Simulation summary

r²SCAN gives CaPtN (space group P42/mmc) a density of states within about 0.2 eV of the Fermi level of 0.303 states/eV per atom, a Drude plasma energy (mean over directions) of 4.941 eV, a Drude plasma energy (in the basal plane) of 6.012 eV, a resistivity times mean free path, ρλ (mean over directions) of 15.13 10⁻¹⁶ Ω m² and a resistivity times mean free path, ρλ (in the basal plane) of 10.25 10⁻¹⁶ Ω m². r²SCAN predicts that MoPdNi2Ge2 (space group P4mm) (-1.5% [001] uniaxial strain, lateral dimensions fixed) has a density of states within about 0.2 eV of the Fermi level of 0.787 states/eV per atom, an energy relative to the unstrained cell of 2.896 meV/atom and a uniaxial stress, positive in tension of -4.791 GPa. rVV10 predicts that ZrTe2 (space group R-3m) (P = 1.5 GPa) has a density of states within about 0.2 eV of the Fermi level of 0.319 states/eV per atom and a mean Fermi velocity of 5.012 10⁵ m/s. PBEsol predicts that Mg4PtCuGe2 (space group P-6m2) has a density of states within about 0.2 eV of the Fermi level of 0.348 states/eV per atom, a shear modulus (Hill average) of 33.80 GPa, a Young's modulus (Hill average) of 88.68 GPa, an elastic constant C11 of 143.0 GPa, an elastic constant C12 of 94.54 GPa and an elastic constant C13 of 34.35 GPa. r2SCAN+SOC predicts that Sc2PdAu3 (space group P4mm) has a density of states within about 0.2 eV of the Fermi level of 0.441 states/eV per atom. rVV10 gives Ni8SnGe (space group C2/m) (at the lattice parameters of Pd8SnGe) a density of states within about 0.2 eV of the Fermi level of 1.687 states/eV per atom, a spin polarisation near the Fermi level of -38.87 % and a largest spin moment on one atom of 0.298 μB. HSE06 gives ScTi3N4 (space group Pm-3m) a density of states within about 0.2 eV of the Fermi level of 0.289 states/eV per atom. LDA (VWN) predicts that Sn2S2SeTe (space group P3m1) ([1-100] axis strained uniaxially by -1%) has a density of states within about 0.2 eV of the Fermi level of 0.234 states/eV per atom.